Simulation summary

Within revTPSS, RhCu (Pmma) (remark: doubtful: it includes the strain energy of another functional's geometry) is found to have an energy of formation of 0.2 eV per atom.

Within DFT (PBEsol), Sc2ZnSnO6 (P-6m2) (under an applied pressure of 8 GPa) is found to have a volume of 11 Å³ per atom.

Within GFN1-xTB (tight binding), In5P4As (R3m) is found to have a lowest optical phonon at the zone centre (negative if imaginary) of 25.97 cm⁻¹.

Bi2S2Te (I41md) was studied in DFT-LDA, where its calculated band gap equals 1.1 eV.

Within DFT (PBE), ordered Ba0.5Sr0.5ZrO3 (P4/mmm) is found to have a density of 5.621 g/cm³, a mean distance to the nearest neighbour of 2.267 Å, a lattice constant a of 4.205 Å, a lattice constant c of 8.410 Å and a mean distance from the Zr site to its 6 nearest neighbours of 2.103 Å.

Si2CGe (P3m1) (+1% biaxial strain in the (0001) plane) was studied in DFT (PBEsol), where its lattice constant a equals 3.526 Å, its lattice constant c equals 5.925 Å, its density equals 3.666 g/cm³, its mean distance to the nearest neighbour equals 2.054 Å, its shortest distance from Ge to its first shell of neighbours equals 2.126 Å and its longest distance from Ge to its first shell of neighbours equals 2.126 Å.

HfCrN2 (P-6m2) was studied in DFT (PBE), where its density equals 10.60 g/cm³, its mean distance to the nearest neighbour equals 2.128 Å, its lattice constant a equals 2.900 Å, its lattice constant c equals 5.563 Å and its mean distance from the Cr site to its 6 nearest neighbours equals 2.076 Å.

Li4V3Cr5O16 (Cm) was studied in PBE+U, where its energy of formation equals -2.4 eV per atom.

In experiments on LuVO4 (I41/amd), the band gap is 3.8 eV (single crystal). scheelite-type lutetium vanadate (I4_1/a) was studied in PBE+U, where its calculated band gap equals 2.9 eV.

ordered In0.75Ga0.25N (Pm-3m) was studied in PET-OMAD-S (machine-learned potential), where its longitudinal speed of sound in a polycrystal equals 6.260 km/s, its transverse speed of sound in a polycrystal equals 3.608 km/s and its elastic Debye temperature equals 521.9 K.

ordered In0.5Ga0.5As0.5Sb0.5 (R3m) (+1% biaxial strain parallel to (10-10)) was studied in DFT (PBE), where its density of states at the Fermi level equals 0.100 states/eV per atom.

Within DFT (PBEsol), a sheet of TiSnSe4 (-1.5% biaxial strain in its plane) is found to have a density of states within about 0.2 eV of the Fermi level of 0.212 states/eV per atom.

Within PET-OMat-S (machine-learned potential), In2AlAs2Sb (Imm2) is found to have an energy of formation of -0.2 eV per atom.

Within r2SCAN meta-GGA, ordered In0.4Ga0.6P (R3m) (remark: doubtful: it includes the strain energy of another functional's geometry) is found to have an energy of formation of -0.4 eV per atom.

ThSbTe (P4/nmm) (+1.5% biaxial strain in the (001) plane) was studied in DFT-LDA, where its calculated band gap equals 0.0 eV.

Ge2ZrSnO6 (R3m) (-1% biaxial strain in the (10-10) plane) was studied in DFT-LDA, where its mean electron mass equals 0.68 electron masses.